First-principles data

We ran PBEsol on the (11-20) surface of HfTaVC2 (R3m) (7.8 Å film) and found that its work function is 3.4 eV.
We ran r2SCAN+D4 on a neutral In vacancy (site 4 of 4) in In4Ga4As7Sb (Pm) (32-atom cell, from the pure elements) (remark: doubtful) and found that its E_form is 3.4 eV.
When a neutral Po monovacancy (V_{Po}) in La1 Po1 (Fm-3m) (Po-rich case, periodic cell with 32 atoms) is calculated with rev-vdW-DF2 (remark: doubtful: it includes the strain energy of another functional's geometry), the E_form is 3.4 eV.
When neutral antisite Al on the Mg sublattice (Al_{Mg}) in Al3 Ir1 Mg2 (P6_3/mmc) (36-site supercell, all Δμ = 0 relative to the elemental phases) is calculated with HSE06 (remark: doubtful: it includes the strain energy of another functional's geometry), the E_form is 0.4 eV.